Calculated properties

When AlIn$_{3}$P$_{2}$Sb$_{2}$ in Pm, #6 is calculated with DFT-PBEsol, the B$_{0}$ is 56 GPa.
We ran MACE-MPA-0 (machine-learned potential) on BHfNi$_{2}$Rh$_{3}$Ti$_{2}$ in Amm2, #38 and found that its B$_{0}$ is 187 GPa.
We ran DFT-PBEsol on CdHgSeTe in Pm, #6 and found that its B$_{0}$ is 46 GPa.
We ran PET-OMat-S+D3(BJ) (machine-learned potential) on BaBiK in F$\bar{4}$3m, #216 and found that its B$_{0}$ is 20 GPa.
When Pb$_{3}$Se$_{2}$Te$_{2}$Zn in Amm2, #38 is calculated with PET-OMAD-S (machine-learned potential), the B$_{0}$ is 38 GPa.
When ZrSn2N4 in R3m is calculated with PET-OMAD-S+D3(BJ) (machine-learned potential), the B$_{0}$ is 191 GPa.
When MgHgZnTe3 in Cm is calculated with PET-OMAD-S (machine-learned potential), the B$_{0}$ is 40 GPa.
We ran PET-OMAD-S (machine-learned potential) on AsC$_{2}$InTi$_{4}$ in P$\bar{6}$m2, #187 and found that its B$_{0}$ is 143 GPa.